Simulation summary

According to vdW-DF-C09, titanium(II) sulfide in P63/mmc (uniaxially strained by +1.5% along [11-20]) has a density of states within about 0.2 eV of the Fermi energy of 0.558 states/eV per atom, a strain-induced change in total energy of 1.545 meV atom⁻¹ and a longitudinal stress in uniaxial tension (+) or compression (−) of 2.317 GPa.
According to AM05, NbMnSi2 in P21 has a density of states within about 0.2 eV of the Fermi energy of 0.705 states/eV per atom, a spin polarisation near the Fermi level of -4.43 % and a maximum site-projected spin moment of 0.921 μB.
According to PW91, a sheet of WVSe2Te2 (+1.5% uniaxial strain along a shortest lattice vector) has a density of states within about 0.2 eV of the Fermi energy of 0.511 states/eV per atom.
According to PBEsol+SOC, TaNbN2 in P-6m2 (+1.2% biaxial strain in the (10-10) plane) has a density of states within about 0.2 eV of the Fermi energy of 0.192 states/eV per atom and an average band velocity magnitude at E_F of 4.302 10⁵ m/s.